Simulation summary

PBE0-D3(BJ)//ωB97X-D3(BJ) run on gaseous GeMe2(SiH3), name: dimethyl(silyl)germanium (remark: not checked against measurements) finished: first vertical ionization energy = 7.33 eV, adiabatic IP = 6.51 eV, vertical EA = 0.78 eV, adiabatic electron affinity (AEA) = 1.54 eV, anion VDE = 2.13 eV
binary-encounter-Bethe (BEB) theory on Hartree-Fock orbitals with an ωB97M-V threshold run on gaseous MoH2Cl4, name: tetrachlorodihydridomolybdenum (remark: not checked against measurements; Hartree-Fock's electronic state may differ from DFT's) finished: electron-impact total ionization cross section (TICS) at 100 eV = 16.3 Å², electron-impact total ionization cross section (TICS) at 200 eV = 12.8 Å², electron-impact total ionization cross section (TICS) at 500 eV = 7.42 Å², electron-impact total ionization cross section (TICS) at 1000 eV = 4.48 Å²
B3LYP-D4/C-PCM run on first intermediate in the aqueous cleavage of the Si-O bond of Si(CH2Cl)(OH)2-OSiH3 (a cluster model of a low-k film or a silane's monolayer) by HF, 3 further explicit waters, etchant at 1 mol/L, associative path; at this point: adduct finished: Si–O distance to the leaving group = 1.790 Å, length of the new Si-F bond = 1.756 Å, entering group–reaction centre–leaving group bond angle = 176 deg
r2SCAN run on O vacancy in the near-interface region of crystalline monoclinic HfO₂(001) on amorphous SiO₂, 2.2 Å into the amorphous SiO2 from interface 1, total charge 0, reaction: among the atoms of Si-Si + a free H atom, a step that breaks Si-Si and Si-O and forms Si-H (remark: one path at one site in one model; a more direct path may be much lower; the start is hardly a minimum; only H's modes are counted; not checked against measurements) finished: change in forward barrier height due to zero-point energy, for hydrogen = 0.019 eV, zero-point energy of the transition state minus that of the reactant state, with deuterium = 0.013 eV, zero-point contribution to the barrier of the back reaction with hydrogen = -0.200 eV, ZPE correction to the reverse activation energy (D) = -0.141 eV, ΔE_ZPE (reaction, H) = 0.218 eV, change in reaction energy due to zero-point energy, deuterated = 0.155 eV
r2SCAN-D4//ωB97X-D3(BJ) run on fragmentation of gaseous Si₂H₅(NiPr₂) into NiPr₂ and Si₂H₅⁻ upon electron capture, parent molecule: (diisopropylamino)disilane (remark: not checked against measurements) finished: thermodynamic energy threshold E_thr at 0 K = 1.54 eV
r2SCAN run on a-InZnO (In:Zn = 1:1), O atom (bonded to 2 In and 2 Zn; 2.54 Å from the defect) at an O vacancy holding two H (charge 0; as two H on metals; the missing O was bonded to 2 In and 1 Zn; nearest metals Zn at 1.9 Å, In at 2.0 Å, In at 2.1 Å, In at 3.1 Å and In at 3.4 Å) (remark: not checked against measurements; a learned potential made the glass; includes a lasting rearrangement of the glass; with the core hole its sign may differ) finished: initial-state ΔBE(O 1s) vs. the O mean in the defect-free film = 0.14 eV, initial-state contribution to the O 1s binding energy shift, referenced to the same atom with no defect present = -0.10 eV
r2SCAN run on SnO2 (P42/mnm) with W on 3.12% of the Sn sites (8.6×10²⁰ cm⁻³), periodic array of neutral dopants, at the undoped r2SCAN lattice, no spin-orbit coupling (remark: the same calculation in HSE06 missed its lab check) finished: theoretical doping-induced band gap change between the host-like band edges = 0.093 eV
ωB97X-D3(BJ) run on gaseous Zr(OEt)2⁻, doublet, anion of: diethoxozirconium finished: r(Zr-O) (center to ligand) = 1.981 Å, angle O-Zr-O = 179 deg
r2SCAN with spin–orbit coupling + Boltzmann transport with a constant relaxation time run on tetragonal RbIn₄ [I4/mmm], r2SCAN structure (remark: the same calculation in r2SCAN missed its lab check on Hall coefficients for a constant mean free path; a component's sign depends on the scattering that is assumed; so anisotropic that a polycrystal's value can lie far from the mean) finished: ordinary low-field Hall coefficient RH for B ∥ a at 295 K (negative for electrons) = 1.62 ×10⁻¹⁰ m³/C, ordinary Hall resistivity per unit field ρH/B at 295 K for weak B along c (negative for electron-like conduction) = 1.69 ×10⁻¹⁰ m³/C, orientationally averaged weak-field ordinary Hall coefficient at 295 K = 1.65 ×10⁻¹⁰ m³/C
rev-vdW-DF2 run on decomposition of surface-bound SiCl(CH₃)₃ to surface-bound Si(CH₃)₃ and chlorine adatom on Mo(110) (remark: this method missed its lab check) finished: activation barrier relative to the adsorbed reactant = 0.36 eV, Ea,app (from the gas-phase reactant) = -0.32 eV
DD-r2SCAN run on β-Si₃N₄, Pd_Si defect, in its lowest form at each charge (remark: the spin is unsure; the supercell may bias an open shell's anisotropy; not checked against measurements) finished: lowest eigenvalue of the elastic dipole tensor in charge state -1, with the Fermi level at the VBM (positive for lattice expansion) = 14.6 eV, P2 (principal elastic dipole components ordered P1 ≤ P2 ≤ P3, positive = expansive), q = -1, EF = E_VBM = 22.1 eV, P_max(q = -1, EF = E_VBM), largest eigenvalue of the elastic dipole tensor (positive = expansion) = 22.4 eV
HSE06 ΔSCF on r2SCAN+rVV10 geometries run on hydroxyl-covered anatase TiO₂(001) with a terminal OH density of 4.7 × 10¹⁴ cm⁻², Ti atom (in Cl2Ti; bonded to 2 Cl, and to 2 O of the surface) of the adsorbed product of the step O-H* + O-TiCl3* → (O)2TiCl2* + HCl (earlier: TiCl4 binds at O-H and loses Cl as HCl), coverage 0.78 per nm² (remark: its lab check passed, but had no case like this; the real surface's full reconstruction is left out; its calibration, in a metal, may not carry over; the product may have lower forms; less sure for a transition metal in a compound) finished: binding energy Eb of the titanium 2p3/2 level with respect to the vacuum level of the surface without adsorbates (calibrated to one measured line) = 463.27 eV
ωB97M-V/SMD//B3LYP-D4 run on rupture of the Si–N linkage of SiF₃–NHSiH₃ (a molecular model of silicon nitride) by H₃PO₄ and H₃O⁺ acting together in water, 3 further explicit waters, etchant at 1 mol/L, its parts already together, associative path (remark: this method missed its lab check; the change with temperature is unreliable; ωB97M-V's Si-N barriers are far below those from measured etch rates) finished: Gibbs free energy barrier at 80 °C (largest rise from the reactants or any preceding minimum) = 52.9 kJ/mol, lg(k/s⁻¹) per bond from Eyring theory at 80 °C and c(preassociated etchant) = 1 mol/L = 5.0, Gibbs free energy barrier at 160 °C (largest rise from the reactants or any preceding minimum) = 60.6 kJ/mol, lg(k/s⁻¹) per bond from Eyring theory at 160 °C and c(preassociated etchant) = 1 mol/L = 5.6
RPBE ΔSCF on r2SCAN+rVV10 geometries run on clean RuAl(110), Ti atom (in I3Ti; bonded to 3 I, and to 2 Ru and 2 Al of the surface) of reacted TiI4 (split into I3Ti (on Al and Ru) and I (on Al and Ru)), coverage 1.00 per nm² (remark: its lab check passed, but had no case like this; its calibration, in a metal, may not carry over; other products may be lower; less sure for a transition metal in a compound) finished: EB(Ti 2p3/2) (EF = 0, calibrated to one experimental line) = 454.50 eV
r2SCAN run on a-GaZnO (Ga:Zn = 1:5), Zn atom (bonded to 4 O; 2.42 Å from the defect) at interstitial H (charge +1; as a hydroxyl; nearest metals Zn at 2.3 Å, Zn at 2.4 Å, Zn at 2.5 Å, Zn at 2.7 Å and Zn at 2.7 Å) (remark: such values missed their lab check; a learned potential made the glass; includes a lasting rearrangement of the glass; the sign means little, as η is near 1) finished: C_Q(⁶⁷Zn) = 38.4 MHz, quadrupolar asymmetry = 0.90
r2SCAN with semicore states run on amorphous oxide with a metal composition of In:Ga:Zn = 4:2:3, Ga atom (bonded to 4 O at 1.80 to 1.91 Å), defect-free, quenched sample 6 (remark: such values missed their lab check; a learned potential made the glass) finished: gallium-71 quadrupolar coupling C_Q = -19.3 MHz
optB88-vdW//rev-vdW-DF2 run on OH/CoSi₂(111) (Si-terminated) (remark: the same calculation in rev-vdW-DF2 missed its lab check) finished: ΔEf [H₂O(g)/H₂(g) reference] = -0.76 eV
LAK + Landauer transport run on interstitial C at the asymmetric 70° grain boundary (10 -6 -4 1)/(8 -6 -2 -9) in hcp Ru, site ranked 3 of 94 from the most stable by a learned potential, 0.99 solute atoms per nm² (remark: the same calculation in r2SCAN missed its lab check on pure metals' clean boundaries) finished: solute-induced increase in specific grain boundary resistance = 0.006 fΩ m², specific resistance = 0.771 fΩ m², mean probability of electron backscattering into the (10 6̄ 4̄ 1) grain for incidence from that grain = 52.0 %, mean probability of electron backscattering into the (8 6̄ 2̄ 9̄) grain for incidence from that grain = 57.8 %, specific Landauer conductance (per unit area) = 0.7120 ×10¹⁵ S/m²
PBE0-D4//rev-vdW-DF2 run on solid C8H22Cl2Ge3N2 (SMILES [CH3][Ge]([CH3])([CH3])[N]1CC[N]([Ge]([CH3])([CH3])[CH3])[Ge]1([Cl])[Cl]), molecular crystal, space group Pbcn, 4 formula units per primitive cell, hypothetical packing copied from the Si analogue (remark: the same calculation in rev-vdW-DF2 missed its lab check on differences between like compounds) finished: sublimation energy excluding zero-point and thermal contributions = 101.6 kJ/mol, latent heat of sublimation at 298 K, estimated by subtracting 2RT from the static energy = 96.6 kJ/mol, static sublimation energy (D4 dispersion term only) = 109.4 kJ/mol
HSE06 run on substitutional N at the O site in a-InGaZnO with In:Ga:Zn = 5:1:3, at an O site originally bonded to Zn at 2.06 Å, In at 2.09 Å, In at 2.12 Å, In at 2.46 Å (remark: a learned potential made the glass; not checked against measurements, and a related check on crystals missed; a single hole may be bound too weakly; one site in one model) finished: effective electron correlation energy (U) = 0.32 eV
HSE06 run on rutile GeO₂, B_O defect, with the pure elements as reservoirs (remark: an unsure finite-size correction; not checked against measurements) finished: formation energy with the Fermi level at midgap = 3.09 eV, thermodynamically stable charge state at EF = E_VBM + Eg/2 = 5 e, charge-state +5 formation energy (EF at the VB maximum) = -6.43 eV
RPBE//rev-vdW-DF2 run on TiSi [Pnma], (101) surface, outer planes as cut: TiSi/Si/Si/Si at depths of 0.0/0.4/1.2/1.5 Å, axes: 6.5 × 3.6 × 5.0 Å (remark: not checked against measurements) finished: workfunction = 4.2 eV
CCSD(T)//ωB97X-D3(BJ) run on gas-phase dissociative electron attachment e⁻ + SiH2(SMe) → SiH2 + SMe⁻ (remark: not checked against measurements) finished: thermodynamic energy threshold E_thr at 0 K = 0.88 eV
PBEsol run on Co at the Σ11 (113)[11̄0] STGB in fcc Ir, substituting for Ir, 2.72 solute atoms per nm² finished: cobalt solute magnetic moment = 1.27 μ_B
r2SCAN+rVV10 run on Si₂₇C₁₈O₄₅H₅₄ model of porous organosilicate glass (SiCOH) with two methyls for every three silicon atoms, one H2O molecule, at one cell's bottleneck, centred 2.62 Å from the nearest atom of the undisturbed glass, closest contact H to H 2.50 Å (remark: this method missed its lab check on average over such films; the glass is a bond-switching model; one of the path's saddles is unconfirmed, so the barrier may be too low) finished: permeation barrier (highest point on the lowest-barrier path through the glass, relative to the free gas) = -0.26 eV, diffusion barrier (highest point on the lowest-barrier path through the glass, relative to the lowest-energy site) = 0.27 eV, ΔZPE (permeation barrier) = 0.03 eV
PBEsol run on perovskite CaTiO₃ with 2 substitutional Sc_Ti and 1 V_O in 8 formula units, lowest arrangement found, stress-free, space group P1, pseudocubic axes a ≤ b ≤ c (remark: the same calculation in r2SCAN+rVV10 missed its lab check; the cell is polar, so this may be a frozen ferroelectric's response) finished: soft-mode wavenumber along a = 86 1/cm, soft-mode frequency ωs in the b direction = 128 1/cm, polar soft-mode frequency ωSM along c = 114 1/cm, soft-mode fraction of the ionic dielectric constant along a = 0.14, Δε_soft/ε_ion along b = 0.14, c-axis soft-mode contribution normalized to the c-axis ionic dielectric constant = 0.10
r2SCAN+rVV10 run on tetragonal (P42/nmc) HfO2 with Fe on 12.5% of the cation sites and compensating vacancies on 3.12% of the O sites, stress-free, one quasi-random Hf28Fe4O62 cell (remark: this method missed its lab check; the tetragonal cell is distorted, and is tetragonal only on average) finished: mean static k value at fixed strain = 25.5, minimum principal static dielectric constant (clamped, constant strain) = 21.7, intermediate principal static κ at fixed strain = 26.4, maximum principal value of the clamped static dielectric tensor (constant strain) = 28.3
PBE0-D3(BJ)/SMD//B3LYP-D4 run on Ge–Si oxidation by H₂O₂(aq) in SiGe modeled as the GeHF₂-SiH₃ cluster, 3 further explicit waters, etchant at 1 mol/L, an alternative to the lowest path found, multistep oxidation (remark: this method missed its lab check; rough, as a constrained structure stands in for a saddle; ωB97M-V's barriers for Ge and SiGe are far above those from measured etch rates) finished: Gibbs free energy barrier at 25 °C (largest rise from the reactants or any preceding minimum) = 86.8 kJ/mol
r2SCAN-D4/SMD//B3LYP-D4 run on the aqueous cleavage of the Si-N bond of Si(NH2)2-NH in the ring Si(NH2)2NH(SiH2NH) (a cluster model of silicon nitride) by HF, 3 further explicit waters, etchant at 1 mol/L, associative path (remark: this method missed its lab check; the change with temperature is unreliable; probably overstates the barrier, as another protonated group would leave first; ωB97M-V's Si-N barriers are far below those from measured etch rates) finished: base-10 logarithm of the per-bond Eyring rate in s⁻¹ at 80 °C and an etchant concentration of 1 mol L⁻¹ = 10.4
ωB97M-V/C-PCM//B3LYP-D4 run on reaction in water in which HO₂⁻ retains its O–O bond while cleaving the W–O bond of a WO₂(OH)-OWO₂OH cluster used to model WO₃, 3 further explicit waters, etchant at 1 mol/L, a path on which the metal first binds the new group (remark: this method missed its lab check; in ωB97M-V/SMD it lies below a neighboring minimum, so is no barrier from that side; includes the metal's uptake of water; the metal may hold too few waters; forms with a further bridge, which can be much lower, were left out) finished: relative Gibbs energy of TS2 (hydrogen transfer, 25 °C, separated reactants as zero) = -102.3 kJ/mol, free energy of the third transition state (W-O bond breaking) with respect to the isolated reactants at 25 °C = -105.8 kJ/mol
ωB97X-D3(BJ) run on gaseous MoH2F2, name: difluorodihydridomolybdenum (remark: a ground state's spin is unsure) finished: Mo Hirshfeld charge = 0.74 e, q_Hirshfeld per H atom = -0.11 e, q_Hirshfeld per F atom = -0.25 e, Hirshfeld spin population ρ_spin(Mo) = 1.80, Hirshfeld spin population ρ_spin of each H = 0.02, Hirshfeld spin population ρ_spin of each F = 0.08
LAK on r2SCAN geometries run on amorphous oxide with a metal composition of In:Ga:Zn = 2:3:1, Zn atom (neighbours O at 1.96, 2.00, 2.04 and 2.06 Å; nearest metal In at 2.77 Å; 1.62 Å from the defect) at an O vacancy (charge +1; the missing O was bonded to 2 In, 1 Ga and 1 Zn; nearest metals Zn at 1.6 Å, In at 1.9 Å, In at 2.4 Å, Ga at 2.6 Å and Ga at 3.7 Å) (remark: a learned potential made the glass; it may ionize in a larger cell; this form is never the stable one in HSE06) finished: s-projected atomic spin population (PAW sphere) = 0.010 electrons, α minus β p-electron population in the atom's PAW sphere = 0.009 electrons, nd↑ − nd↓ in the atom's PAW sphere = 0.012 electrons